Within HSE06-D3(BJ)//r²SCAN+rVV10, the reaction O-SbCl2* + H2O → O-SbCl(OH)* + HCl (co-reactant's ligand exchange; following O-H* + SbCl3 → O-SbCl2* + HCl; the grafted Sb is bonded to one O of the surface) on α-cristobalite SiO2(101) with 4.9 Q3 silanols (single Si-OH) per nm² (cell cross-section 1.63 nm² parallel to the surface) (remark: not checked against measurements) is found to have an adsorption energy before reaction (negative if bound) of -0.76 eV, an energy change on going from the separated reactants to the separated products of 0.51 eV, an overall reaction energy at the best site found, separated reactants to separated products of 0.40 eV, a reaction energy from separated reactants to adsorbed products, before desorption of 0.09 eV and a desorption energy E_des (gaseous product) of 0.42 eV.